Ba3Pt2O7 [Cc]
functional: r2SCAN
states at the Fermi level: 0.23 per eV per atom

Co5Mn3O16 [Cm, No. 8]
functional: r2SCAN+U
theoretical least direct gap: 1.11 eV

Br6CsDyMn [P312, No. 149]
functional: r2SCAN+U+rVV10 shifted to the HSE06 gap
remark: 4f levels left out
onset of direct absorption at 1 per μm: 5.03 eV
theoretical onset above band gap: 0.17 eV
onset of direct absorption at 10 per μm: 5.67 eV
direct absorption at 589 nm: 0.00 per μm
efficiency of an ideal solar cell 0.5 μm thick by direct absorption: 0.0 %

ClI2La [Cmcm, No. 63]
functional: r2SCAN+rVV10
mean Bader basin volume (La): 21.8 Å³
mean Bader basin volume (I): 45.2 Å³
mean Bader basin volume (Cl): 32.8 Å³